Simulation summary

formula  system  theory  q_Bader(Te) averaged over 2 atoms 3.1 Å from the defect center [e]  net Bader charge of one tellurium atom located 3.3 Å from the centre of the defect [e]  q_Bader(Cd) averaged over 3 atoms 4.2 Å from the defect center [e]  q_Bader(Cd) averaged over 4 atoms 4.8 Å from the defect center [e]  q_Bader(Te) averaged over 3 atoms 4.9 Å from the defect center [e]  q_Bader(Cd) averaged over 2 atoms 5.3 Å from the defect center [e]
zincblende cadmium(II) telluride  cadmium–tellurium divacancy, q = +2  r²SCAN  -0.29  -0.53  0.58  0.58  -0.58  0.57